When rhombohedral In2Ga2AlP5 [R3m] (at 0.5 GPa) is calculated with PBE, the calculated min. direct gap is 0.792 eV.
When cubic SrCaSn2O6 [Fm-3m] is calculated with HSE06, the calculated min. direct gap is 3.392 eV.